At the DFT (r2SCAN) level, a Zn atom (bonded to 4 O; 3.83 Å from the defect) at an O vacancy holding one H (charge -1; as H on metal; the missing O was bonded to 2 In, 1 Ga and 1 Zn; nearest metals Zn at 2.1 Å, Ga at 2.2 Å, In at 2.6 Å, Ga at 3.2 Å and In at 3.2 Å) in InGaZnO4 in a low-density amorphous state at 4.75 g/cm³ (remark: not checked against measurements; a learned potential made the glass; it may ionize in a larger cell; metals trap two of the electrons, and in HSE06 such forms are almost never as stable as charge +1; includes a lasting rearrangement of the glass; without the cell's charged background, about 0.2 eV higher per unit of positive charge; with the core hole its sign may differ) shows an initial-state contribution to the Zn 1s binding energy shift from the average over Zn atoms in the defect-free film of -0.21 eV and a Zn 1s binding energy shift without final-state effects, relative to the same atom in the absence of the defect of 0.02 eV.